Simulation summary

CdSb2S4 (space group #12), neutral V_Sb center by r2SCAN+rVV10 → change in net magnetic moment per vacancy 0.00 μB
Zr3FeN (space group Cmcm), neutral N vacancy by r2SCAN → change in net magnetic moment per vacancy 0.01 μB
Mg4CdTe5 (space group P3m1), neutral Te vacancy by r2SCAN+rVV10 → change in net magnetic moment per vacancy 0.00 μB
Ni2PtGa (space group #123), neutral V_Ni center by r2SCAN → change in net magnetic moment per vacancy -0.55 μB
NaSbSe2 (space group #166), neutral V_Sb center by r2SCAN+rVV10 → change in net magnetic moment per vacancy 0.00 μB
hexagonal InGaO3 (space group #194), neutral V_O center by r2SCAN+rVV10 → change in net magnetic moment per vacancy 0.00 μB
Zn2SiSe4 (space group #121), neutral V_Zn center by r2SCAN → change in net magnetic moment per vacancy 2 μB
Mg2Cd3Se5 (space group Cmc21), neutral Se vacancy by r2SCAN+rVV10 → change in net magnetic moment per vacancy 0.00 μB